addition reaction MoO2I2 + CH3OH → MoO(CH3O)(OH)I2 in the gas phase by CCSD(T)//ωB97X-D3(BJ) (remark: not checked against measurements) => H(products) − H(reactants) at 298 K -19.4 kJ/mol
the gas-phase abstraction MoO2Br2 + SiH3 → MoO2Br + SiH3Br by PW6B95-D3(BJ)//ωB97X-D3(BJ) (remark: the same calculation in ωB97M-V missed its lab check on transition metals' reaction enthalpies) => H(products) − H(reactants) at 298 K -36.3 kJ/mol
gas-phase reaction Ti(NEtMe)4 + SiH4 → TiH(NEtMe)3 + SiH3(NEtMe) by ωB97M(2)//PBE0-D3(BJ) (remark: not checked against measurements) => molar enthalpy of reaction, Δ_rH_m, at 298 K 56.3 kJ/mol
gas-phase reaction Hf(NEt2)4 + H2O → Hf(NEt2)3(OH) + HNEt2 by ωB97M(2)//PBE0-D3(BJ) (remark: not checked against measurements) => molar enthalpy of reaction, Δ_rH_m, at 298 K -62.5 kJ/mol
gas-phase reaction ZnMe(OEt) → ZnHMe + MeCHO by r²SCAN-D4//PBE0-D3(BJ) (remark: not checked against measurements) => molar enthalpy of reaction, Δ_rH_m, at 298 K 107.1 kJ/mol
gas-phase reaction TiCp(OtBu)3 → TiCp(OH)(OtBu)2 + Me2C=CH2 by PBE0-D3(BJ) (remark: not checked against measurements) => molar enthalpy of reaction, Δ_rH_m, at 298 K 80.4 kJ/mol, entropy of reaction at 298 K and 1 bar 194 J/(mol K)
gas-phase reaction Al(hfac)Cl2 → AlCl2 + hfac, hfac: hexafluoroacetylacetonate by CCSD(T)//PBE0-D3(BJ) (remark: not checked against measurements) => 298 K enthalpy of reaction 574.2 kJ/mol
gas-phase reaction CH3CH2I → C2H5 + I by PBE0-D3(BJ) => 298 K enthalpy of reaction 225.7 kJ/mol, entropy of reaction at 298 K and 1 bar 142 J/(mol K)
the gas-phase reaction GaMe2(OEt) → GaMe2(OH) + C2H4 by ωB97M(2)//PBE0-D3(BJ) (remark: not checked against measurements) => molar enthalpy of reaction, Δ_rH_m, at 298 K 54.8 kJ/mol
the gas-phase reaction Al(CH3CH(CH2)CH3)2(dmap) → Al(CH3CH(CH2)CH3)(dmap) + CH3CH(CH2)CH3, dmap: 1-dimethylamino-2-propoxide by RPBE//PBE0-D3(BJ) (remark: not checked against measurements) => 298 K enthalpy of reaction 268.9 kJ/mol
gas-phase ligand exchange between TaF5 and SiH2I2 to form TaF4I and SiH2FI by PBE0-D3(BJ)//ωB97X-D3(BJ) (remark: not checked against measurements) => H(products) − H(reactants) at 298 K -1.4 kJ/mol
gas-phase reaction Ba(OtBu)2 → Ba(OH)(OtBu) + Me2C=CH2 by PBE0-D3(BJ) (remark: not checked against measurements) => molar enthalpy of reaction, Δ_rH_m, at 298 K 71.1 kJ/mol, entropy of reaction at 298 K and 1 bar 174 J/(mol K)
gas-phase reaction SiH3(SiMe3) → SiH2 + SiHMe3 by CCSD(T)//PBE0-D3(BJ) => molar enthalpy of reaction, Δ_rH_m, at 298 K 219.1 kJ/mol
the gas-phase reaction MoO2F2 + SiH4 → MoO2HF + SiH3F by PBE0-D3(BJ) (remark: not checked against measurements) => molar enthalpy of reaction, Δ_rH_m, at 298 K 13.3 kJ/mol, entropy of reaction at 298 K and 1 bar 21 J/(mol K)
gas-phase reaction RhH(CO)4 → RhH(CO)3 + CO by ωB97M(2)//PBE0-D3(BJ) (remark: not checked against measurements) => 298 K enthalpy of reaction 84.8 kJ/mol
the gas-phase reaction BHBr2 → BHBr + Br by RPBE//PBE0-D3(BJ) (remark: not checked against measurements) => 298 K enthalpy of reaction 400.5 kJ/mol
gas-phase reaction Pd(acac)2 + H2O → Pd(OH)(acac) + Hacac, acac: acetylacetonato by ωB97M(2)//PBE0-D3(BJ) (remark: not checked against measurements) => molar enthalpy of reaction, Δ_rH_m, at 298 K 186.6 kJ/mol
gas-phase reaction MgEt2 + NH3 → MgEt(NH2) + C2H6 by PBE0-D3(BJ) (remark: not checked against measurements) => molar enthalpy of reaction, Δ_rH_m, at 298 K -87.0 kJ/mol, entropy of reaction at 298 K and 1 bar 14 J/(mol K)
the gas-phase reaction CHICO → CHCO + I by PBE0-D3(BJ) => 298 K enthalpy of reaction 227.4 kJ/mol, entropy of reaction at 298 K and 1 bar 124 J/(mol K)
the gas-phase reaction SiMe3(NHiPr) → SiMe3(NH2) + propene by CCSD(T)//PBE0-D3(BJ) (remark: not checked against measurements) => molar enthalpy of reaction, Δ_rH_m, at 298 K 64.4 kJ/mol
the gas-phase reaction Ga(NMe2)3 + H2S → Ga(NMe2)2(SH) + HNMe2 by ωB97M-V//PBE0-D3(BJ) (remark: not checked against measurements) => molar enthalpy of reaction, Δ_rH_m, at 298 K -55.5 kJ/mol, reaction Gibbs energy, ΔrG, at T = 298 K and p = 1 bar -66 kJ/mol, reaction Gibbs energy, ΔrG, at T = 500 K and p = 1 bar -74 kJ/mol, reaction Gibbs energy, ΔrG, at T = 700 K and p = 1 bar -82 kJ/mol
gas-phase reaction Ta(NEt2)5 + H2S → Ta(NEt2)4(SH) + HNEt2 by ωB97M(2)//PBE0-D3(BJ) (remark: not checked against measurements) => molar enthalpy of reaction, Δ_rH_m, at 298 K -48.2 kJ/mol
the gas-phase abstraction WH2Cp2 + CH3 → WHCp2 + CH4 by ωB97M-V//ωB97X-D3(BJ) (remark: this method missed its lab check on transition metals' reaction enthalpies; strong spin-orbit coupling is left out) => H(products) − H(reactants) at 298 K -136.0 kJ/mol, reaction Gibbs energy ΔrG at 100 °C and 1 bar -136.1 kJ/mol, reaction Gibbs energy ΔrG at 200 °C and 1 bar -135.6 kJ/mol, reaction Gibbs energy ΔrG at 300 °C and 1 bar -134.9 kJ/mol, reaction Gibbs energy ΔrG at 400 °C and 1 bar -133.9 kJ/mol
the gas-phase abstraction TiBr4 + H → TiBr3 + HBr by PBE0-D3(BJ)//ωB97X-D3(BJ) (remark: the same calculation in ωB97M-V missed its lab check on transition metals' reaction enthalpies) => H(products) − H(reactants) at 298 K -57.5 kJ/mol
the gas-phase reaction Hf(CH3O)(MeCp)2(CH3) → Hf(cyclo[C(CH2)CHCHCHCH])(MeCp)(CH3) + CH3OH by optB88-vdW//PBE0-D3(BJ) (remark: not checked against measurements) => 298 K enthalpy of reaction 235.8 kJ/mol
gas-phase protolysis Cu(Me-amd) + N2H4 → Cu(NH2NH) + HMe-amd, HMe-amd: N,N'-dimethylacetamidine, Me-amd: N,N'-dimethylacetamidinate by PBE0-D3(BJ)//ωB97X-D3(BJ) (remark: the same calculation in ωB97M-V missed its lab check on transition metals' reaction enthalpies) => H(products) − H(reactants) at 298 K 61.5 kJ/mol
gas-phase reaction CH3CH(CH3)NH2 → CH3CHCH2 + NH3 by r²SCAN+rVV10//PBE0-D3(BJ) (remark: not checked against measurements) => 298 K enthalpy of reaction 68.0 kJ/mol
gas-phase reaction YCp3 + NH3 → YCp2(NH2) + CpH by ωB97M-V//PBE0-D3(BJ) (remark: not checked against measurements) => molar enthalpy of reaction, Δ_rH_m, at 298 K 89.1 kJ/mol, reaction Gibbs energy, ΔrG, at T = 298 K and p = 1 bar 73 kJ/mol, reaction Gibbs energy, ΔrG, at T = 500 K and p = 1 bar 63 kJ/mol, reaction Gibbs energy, ΔrG, at T = 700 K and p = 1 bar 52 kJ/mol
gas-phase reaction SiMeCl3 + NH3 → SiMeCl2(NH2) + HCl by ωB97M-V//PBE0-D3(BJ) => molar enthalpy of reaction, Δ_rH_m, at 298 K 25.9 kJ/mol, reaction Gibbs energy, ΔrG, at T = 298 K and p = 1 bar 22 kJ/mol, reaction Gibbs energy, ΔrG, at T = 500 K and p = 1 bar 19 kJ/mol, reaction Gibbs energy, ΔrG, at T = 700 K and p = 1 bar 15 kJ/mol
gas-phase ligand exchange between Pt(CH3)2(CO)2 and BH3 to form PtH(CH3)(CO)2 and BH2CH3 by CCSD(T)//ωB97X-D3(BJ) (remark: not checked against measurements) => H(products) − H(reactants) at 298 K -48.6 kJ/mol
the gas-phase abstraction Ir(MeCp)(chd) + H → Ir(cyclo[CH2CHCHCHCHCH])(MeCp) + H2, chd: 1,3-cyclohexadiene by r²SCAN-D4//ωB97X-D3(BJ) (remark: the same calculation in ωB97M-V missed its lab check on transition metals' reaction enthalpies) => H(products) − H(reactants) at 298 K -76.3 kJ/mol
gas-phase formation of SiH3SiF3 and SiH3F from SiF4 and Si2H6 by silylation by PBE0-D3(BJ)//ωB97X-D3(BJ) (remark: not checked against measurements) => H(products) − H(reactants) at 298 K 30.5 kJ/mol